First-principles data

Crystal & System & Functional & Remark & Result \\
\hline
a free-standing (101) film of 8 cation layers cut from polar orthorhombic (Pca21) Hf0.5Zr0.5O2 & polar axis c, Hf and Zr in alternate planes, at -3% biaxial strain, with 1 × (OH⁻ added on the positive face and H⁺ added on the negative face) per 35 Å² cell & r2SCAN+rVV10 & not checked against measurements & cation layer 1–2 spacing (numbering from the +P face) 1.723 Å; cation layer 2–3 spacing (numbering from the +P face) 1.845 Å; cation layer 3–4 spacing (numbering from the +P face) 1.870 Å; cation layer 4–5 spacing (numbering from the +P face) 1.869 Å; cation layer 5–6 spacing (numbering from the +P face) 1.843 Å; cation layer 6–7 spacing (numbering from the +P face) 1.941 Å \\
H-terminated Si(111) (one H per surface Si atom) & etch step (*Si)GeH2F + H2O(g) → *SiH + GeH2F(OH)(g) (H2O breaking the last Ge-Si back bond), 1.15 nm² supercell & HSE06-D3(BJ)//r2SCAN+rVV10 with a ωB97M-V cluster correction & not checked against measurements & E$_{ads}$ of the reactant (negative if bound) -0.27 eV; ΔE$_{rxn}$ with reactants and products at infinite separation 0.16 eV; reaction energy before product desorption (relative to isolated reactants) -0.06 eV; energy required to desorb the volatile reaction product 0.23 eV \\